First-principles data

Within transition-state theory on rev-vdW-DF2//r2SCAN+rVV10, the ligand transfer F* + BCl3 → Cl* + BFCl2, which hands Cl to a top Al atom (originally bonded to 6 F; already with 2 Cl in place of as many F) on sixfold-coordinated site on the α-AlF$_3$ (01-12) surface (A = 1.92 nm² per surface cell) (remark: r2SCAN+rVV10 missed its lab check on barriers; a higher saddle may lie on the way; the barrier may be largely the molecule's release from another site; the products lie above the transition state) is found to have a base-10 logarithm of the forward rate per unoccupied site in s⁻¹, from the gas at 1 Torr, 150 °C of -20.1, a base-10 logarithm of the forward rate per unoccupied site in s⁻¹, from the gas at 1 Torr, 250 °C of -16.0, a base-10 logarithm of the forward rate per unoccupied site in s⁻¹, from the gas at 1 Torr, 350 °C of -13.2, a log10 k$_{ads}$→TS (s⁻¹) at 150 °C, adsorbed state as reactant of -17.0, a log10 k$_{ads}$→TS (s⁻¹) at 250 °C, adsorbed state as reactant of -11.2 and a log10 k$_{ads}$→TS (s⁻¹) at 350 °C, adsorbed state as reactant of -7.2.
Within rev-vdW-DF2, SiH4 adsorbed on Si-terminated ZrSi2(021) (axes c < a < b) (remark: this method missed its lab check on binding energies) is found to have a Gibbs adsorption energy within the harmonic approximation at 200 °C and 10 Pa of 0.70 eV, a Gibbs adsorption energy within the harmonic approximation at 300 °C and 10 Pa of 0.91 eV and a Gibbs adsorption energy within the harmonic approximation at 400 °C and 10 Pa of 1.11 eV.
the reaction CH2NH* → CHNH* + H* on Cu(111) was studied in RPBE//rev-vdW-DF2, where its E$_{TS}$ − E$_{IS}$, with the adsorbed reactant as initial state equals 1.39 eV and its apparent activation energy relative to the gas-phase reactant equals 1.21 eV.
Within transition-state theory on optB88-vdW//r2SCAN+rVV10, (1-ethyl-1,4-cyclohexadiene)(ethylbenzene)ruthenium adsorbed on a full inhibitor layer of trimethoxy(propyl)silane (bound by Si(nPr)(OMe)3 + H* → SiC5H13O2* + CH4O; 2.8 per nm²), less one molecule per cell, on amorphous SiO$_2$ with 4.1 OH/nm² (slab cell with a surface area of 1.45 nm²) (remark: not checked against measurements; one patch of a glass that a learned potential made; the slab has a lower form; with estimated vibrations) is found to have an Arrhenius activation energy of molecular desorption at 250 °C of 1.23 eV, a log10 of the molecular desorption rate constant in s⁻¹ at 150 °C of 4.5, a log10 of the molecular desorption rate constant in s⁻¹ at 250 °C of 7.3 and a log10 of the molecular desorption rate constant in s⁻¹ at 350 °C of 9.1.
Within CCSD(T)//ωB97X-D3(BJ), the gas-phase electron-impact dissociative ionization e + InCl$_3$(NH$_3$) → InCl$_3$⁺ + NH$_3$ + 2e (remark: not checked against measurements) is found to have a thermodynamic energy threshold E$_{thr}$ at 0 K of 12.35 eV.
Within binary-encounter-Bethe (BEB) theory on Hartree-Fock orbitals with an ωB97M-V threshold, gaseous Cu(CO)3 (name: tricarbonylcopper) (remark: not checked against measurements; Hartree-Fock's electronic state may differ from DFT's) is found to have a maximum total ionisation cross section by electron impact of 10.4 Å² and an electron ionization (EI) cross-section peak energy of 103 eV.
Within DFT (r2SCAN), cobalt diffusion via vacancies in TaC (space group Fm-3m, #225) (replacing carbon, with a carbon-site vacancy as its partner) (remark: this method missed its lab check) is found to have a diffusion activation energy at constant vacancy concentration of 2.51 eV.
Within RPBE//r2SCAN+rVV10, the reaction PH3(g) + H* → PH2* + H2(g) (exchange with a surface group; the two bonds swap partners) at a surface Si atom on H/Si(001)-(2×1) (lateral cell area of 2.36 nm²) (remark: not checked against measurements) is found to have an energy barrier measured from the adsorbed state of 2.09 eV, a transition state energy with respect to the isolated reactants of 2.30 eV, a reverse barrier from the adsorbed products of 2.33 eV and an energetic span of the reaction path, desorption included (largest rise from any state to a later one) of 2.30 eV.
An O atom (neighbours Zn at 1.97 Å (which has 3 O), Ga at 1.97 Å (5 O), Zn at 2.03 Å (4 O), In at 2.19 Å (6 O); 2.66 Å from the defect) at an O vacancy holding one H (charge -1; as H on metal; the missing O was bonded to 1 Ga and 2 Zn; nearest metals Zn at 1.6 Å, Zn at 1.7 Å, Zn at 2.1 Å, Zn at 2.2 Å and Zn at 3.3 Å) in a-In–Ga–Zn–O with cation ratio In:Ga:Zn = 1:1:4 was studied in HSE06 ΔSCF on r2SCAN geometries (remark: not checked against measurements; a learned potential made the glass; it may ionize in a larger cell; metals trap two of the electrons, and in HSE06 such forms are almost never as stable as charge +1; includes a lasting rearrangement of the glass; without the cell's charged background, about 0.2 eV higher per unit of positive charge), where its O 1s core-level binding energy shift relative to the O average in the defect-free film equals -0.23 eV.
the formation of the neutral complex [Cu(HPO$_4$)(H$_2$O)$_4$] from [Cu(H$_2$O)$_6$]²⁺ and HPO$_4$²⁻ with release of 2 H$_2$O in aqueous solution (ligand, in any protonation state: phosphate) was studied in LC-ωPBE-D3(BJ)/SMD//B3LYP-D4 with no outer waters (remark: the same calculation in ωB97M-V/SMD missed its lab check; the method's mean absolute error on like measurements is 8.8 log units), where its decadic logarithm of the complexation constant at 25 °C equals 17.7.
a random zinc-blende Cd0.5Mg0.5Te alloy was studied in DFT (r2SCAN), where its lattice parameter (a) equals 6.511 Å, its mean d(Cd-Te) equals 2.839 Å and its mean d(Mg-Te) equals 2.800 Å.
Within DD-r2SCAN, Ti on Hf's site next to interstitial F in monoclinic HfO2 (space group P21/c) (in its lowest form at each charge) (remark: not checked against measurements) is found to have a P$_{min}$ (q = -1, E$_F$ at VBM), lowest principal value of the elastic dipole tensor P$_{ij}$ (P > 0 for expansion) of -6.6 eV, a middle eigenvalue of the elastic dipole tensor, charge state -1, E$_F$ at the valence band maximum (positive for lattice expansion) of -3.7 eV and a highest elastic dipole principal value for the defect with charge -1, Fermi level at the top of the valence band (expansion positive) of 0.8 eV.
The reaction Ga-O + H2O → Ga-OH + H-O of one molecule with one Ga-O bond in a-Ga$_2$O$_3$ (a single typical 1.82 Å bond between the attacked Ga (bound to 4 O) and the leaving O (bound to 3 Ga, angles to the bond 119° and 133°)) was studied in r2SCAN+rVV10 (remark: a learned potential made the glass; other bonds change too), where its zero-point shift in the energy of the molecular precursor state at the bond (free gas and empty glass as reference) equals 0.12 eV.
Within ωB97M-V/SMD//B3LYP-D4, the first transition state in the aqueous cleavage of the P-O bond of [PH(O)2-OPH(O)2]²⁻ by water (3 further explicit waters, in pure water, associative path; at this point: P-O forms and 2 H transfers) (remark: continuum solvation is poor at so high a charge) is found to have a Wiberg index of the scissile P–O bond to the leaving group of 0.60, a net atomic charge of the phosphorus centre from intrinsic atomic orbitals of 1.93 e, an IAO atomic charge on the departing O atom of -0.98 e and a Wiberg bond index (WBI) for the incipient P–O bond of 0.25.
Within rev-vdW-DF2, the reaction C2* → 2 C* on Si-terminated tetragonal MoSi2(112) (remark: the surface itself rearranges; a much lower path may exist) is found to have a C···C distance in the TS, breaking bond of 1.92 Å, an imaginary frequency of the transition state (magnitude, rigid slab) of 221 cm⁻¹, a net Bader charge of the adsorbate at the transition state of -3.34 e and a ΔE$_{ZPE}$‡ for the forward reaction of -0.06 eV.
Within DFT (r2SCAN), Mo substituting for Al at the Σ3 (112)[1-10] symmetric tilt grain boundary in RuAl with the CsCl structure (most energetically favourable site, 1 impurity atom per 0.87 nm²) (remark: the host has moments that may be an artifact) is found to have a shortest Mo-Ru distance from the solute of 2.52 Å, a shortest Mo-Al distance from the solute of 3.01 Å, a net atomic charge of the Mo solute (Bader) of 0.84 e and a molybdenum solute atomic volume from Voronoi analysis of 13.8 Å^3.
wz-AlN with a cation-site Lu concentration of 4.17% (stress-free, single Al$_{46}$Lu$_2$N$_{48}$ special quasirandom structure, lowest-barrier path found without constraints for polarization reversal in 48 formula units) was studied in DFT (r2SCAN) (remark: not checked against measurements), where its switching barrier E$_b$ equals 82.3 meV per formula unit.
Within r2SCAN+rVV10, a surface Ir atom (bonded to 9 Ir, and to Si of the adsorbate; 1.2 Å below the adsorbate-free surface's top heavy atom) beside reacted Si2Cl6 (split into Cl2Si (on Ir and O), Cl3OSi (with O from the slab, on Ir) and Cl (on Ir)) on Ir(111), with a quarter layer of O in fcc hollows (2×2) (coverage 0.98 per nm²) (remark: other products may be lower) is found to have a shortest Ir–Ir bond length of 2.69 Å, a longest Ir–Ir bond length of 2.75 Å and a surface–adsorbate Ir–Si bond length of 2.30 Å.
Within rev-vdW-DF2//r2SCAN+rVV10, the reaction Mo(NtBu)2(NMe2)2 → Mo(NtBu)(NMe2)2* + NtBu* (Mo(NtBu)2(NMe2)2 = bis(tert-butylimido)bis(dimethylamido)molybdenum) at a full inhibitor layer of pyridine (bound by pyridine → C5H4N* + ½ H2; 4.7 per nm²), less one molecule per cell, on bare W(110) (1.48 nm² cell) (remark: not checked against measurements; from a constrained structure, not a true saddle; the inhibitors move aside, over an unknown barrier) is found to have a TS energy relative to separated reactants of 4.26 eV, a reaction barrier from the adsorbed state of 5.29 eV and a change in transition-state energy on inhibition, inhibited minus uninhibited, most favourable site on each surface of 8.72 eV.
Si dangling bond with two Si and one O back bonds near the Si(001)/Al$_2$O$_3$ interface (0.6 Å into the Si from interface 1, the upper (001) face of Si against Al2O3, total charge 0, reaction: Si• + H2 → Si-H + H) was studied in HSE06 + transition-state theory with a kT/h prefactor (remark: one path at one site in one model; the released atom ends up bonded, not free; may include a change elsewhere in the stack; this method missed its lab check), where its log10 k$_f$ (k$_f$ in s⁻¹, ZPE-corrected) at 125 °C equals 3.2 and its log10 k$_f$ (k$_f$ in s⁻¹, ZPE-corrected) at 400 °C equals 7.4.
Within PBEsol ΔSCF on r2SCAN+rVV10 geometries, a Cl atom (in ClMoO2; bonded to Mo) of the adsorbed product of the step O-H* + MoO2Cl2 → O-MoO2Cl* + HCl on (2×1)-reconstructed Ge(100) surface with one Ge–OH and one Ge–H per dimer, all Ge–OH on the same side of the row (at a coverage of 0.78/nm²) (remark: its lab check passed, but had no case like this; the product may have lower forms; less sure, as electrons probably drifted into a level that the hole pulls down) is found to have an E$_B$(Cl 2p3/2) (adsorbate-free surface E$_{vac}$ = 0, calibrated to one experimental line) of 203.77 eV.
The reaction Si-N + CH3OH → Si-OCH3 + H-N of one molecule with one Si-N bond in amorphous silicon nitride with 20 at.% incorporated H (SiN:H, simulated as Si$_{44}$N$_{62}$H$_{26}$) (a single typical 1.76 Å bond between the attacked Si (bound to 4 N) and the leaving N (bound to 3 Si, angles to the bond 120° and 122°)) was studied in PBE0-D3(BJ) on r2SCAN+rVV10 geometries (remark: the glass is a bond-switching model; the highest of 2 saddles; the attacked bond doesn't fully break; a higher saddle may lie on the way), where its calculated transition-state band gap at Γ equals 6.10 eV.
Within r2SCAN+rVV10, the reaction HfCl4 → HfCl3* + Cl* at a full inhibitor layer of aniline (bound by aniline → C6H6N* + ½ H2; 1.9 per nm²) on bare Ru(0001) surface (slab cell with a surface area of 1.57 nm²) is found to have a Hf–Cl distance between the reacting atoms in the transition state of 3.03 Å, a Hf–Ru distance between the reacting atoms in the transition state of 3.76 Å and a Cl–Ru distance between the reacting atoms in the transition state of 2.60 Å.
epsilon1-Cu$_3$Ge (geometry optimized at the r²SCAN level, axis convention a < c < b) was studied in PBEsol + Boltzmann transport with a constant relaxation time (remark: the same calculation in r2SCAN missed its lab check on Hall coefficients for a constant mean free path), where its normal Hall coefficient at 295 K (low field along a, negative for n-type conduction) equals 1.34 ×10⁻¹⁰ m³/C, its low-field ordinary Hall constant at 295 K for a field applied along the b direction (positive if hole-like) equals 0.505 ×10⁻¹⁰ m³/C, its low-field ordinary Hall coeff. (295 K, B ∥ c, n-type negative) equals 1.01 ×10⁻¹⁰ m³/C and its ordinary R$_H$ at 295 K (low-field limit, directional average, negative if electron-like) equals 0.949 ×10⁻¹⁰ m³/C.
vacant O site near the boundary between non-crystalline ZrO$_2$ and non-crystalline SiO$_2$ (2.7 Å from interface 1 in a-ZrO$_2$, coordinated by 3 Zr) was studied in hybrid DFT (HSE06) (remark: one site in one model; this method missed its lab check), where its A$_{iso}$(91Zr) of the atom with the highest spin population, q = +1 equals 72.5 MHz.
Ir5 cluster adsorbed on clean alpha-Al$_2$O$_3$(0001) (most stable three-dimensional or standing geometry) was studied in r2SCAN+rVV10, where its minimum intra-cluster Ir-Ir bond length equals 2.35 Å, its shortest adsorbate–O(surface) distance equals 2.12 Å, its net atomic charge summed over the cluster, Bader method equals -0.44 e, its total Hirshfeld spin moment of the cluster equals 4.8 μ_B and its E$_{adh}$ (vs. isolated cluster at its as-adsorbed geometry, positive if bound) equals 6.69 eV.
The reaction O(g) → O(surface) on initially bare Rh(100), after adsorbing 20.9 O per nm² (1.15 nm² cell) was studied in rev-vdW-DF2//r2SCAN+rVV10 (remark: r2SCAN+rVV10 missed its lab check; a rebuilt layer, which a real surface needn't reach; its electronic state is in doubt; r2SCAN+rVV10's magnetism here may be an artefact; this coverage is unstable against its neighbours, or a lower structure was missed), where its average reaction energy from zero to this coverage equals -4.51 eV.
An O atom (bonded to 1 Ga and 3 Zn; 3.23 Å from the defect) at an O vacancy (charge +2; the missing O was bonded to 2 In and 2 Zn; nearest metals In at 2.2 Å, In at 2.4 Å, Zn at 2.7 Å, Zn at 2.9 Å and Zn at 3.1 Å) in InGaZnO$_4$ (amorphous, quench rate = 270 K/ps) was studied in LAK on r2SCAN geometries (remark: such values missed their lab check; a learned potential made the glass), where its electric quadrupole coupling constant C_Q of the O-17 nucleus equals 2.52 MHz.
gaseous CI was studied in PBE0-D3(BJ), where its C-I bond length (central atom to ligand) equals 2.020 Å, its central C atomic charge from intrinsic atomic orbitals equals -0.33 e and its central-atom C charge from Bader charge analysis equals -0.20 e.
Si(CH$_3$)(OH)* → CH$_3$* + SiOH* on Mo(110) was studied in rev-vdW-DF2 (remark: this method missed its lab check), where its E$_{TS}$ − E$_{IS}$, with the adsorbed reactant as initial state equals 0.58 eV.
a shorted BaTiO$_3$ FeCAP (P4mm phase, (001) orientation) with RuO$_2$-terminated SrRuO$_3$(001) on both sides (21 cation layers, BaO-terminated, cubic perovskite SrRuO$_3$ strained to match the film, abrupt interfaces, single domain) was studied in r2SCAN+rVV10 (remark: not checked against measurements), where its through-thickness strain in the middle of the film relative to bulk strained to the same in-plane lattice equals -0.8 % and its mean cation–anion relative polar displacement along the plane normal in the bulk equals 0.14 Å.
a pseudomorphic Cu film on the bare cubic TaN(100) surface was studied in RPBE (remark: the same calculation in r2SCAN+rVV10 missed its lab check on wetting; depends on the slab's thickness, as the crystal is unstable; includes a change of the substrate itself; a form with a torn or sheared substrate is lower; a soft, vacancy-free slab, unlike the real crystal; the slab's layers can slide, which moves energies by 0.2 eV), where its ΔE$_f$ (ML 2) per atom vs. unstrained bulk metal equals -0.15 eV.